Computed values

Compound  Functional  Remark  Result
surface step CH₂C(CH)O* + O* → CH₂C(C)O* + OH* on the (111) face of platinum  RPBE//rev-vdW-DF2  not checked against measurements  reaction energy at infinite separation of the adsorbed species -0.08 eV
gas-phase dissociative ionization e⁻ + borazine → H5B3N3 (SMILES [B]1NBNBN1) + H⁺ + 2 e⁻  r²SCAN-D4//ωB97X-D3(BJ)  not checked against measurements  thermochemical threshold E_th(0 K) 17.98 eV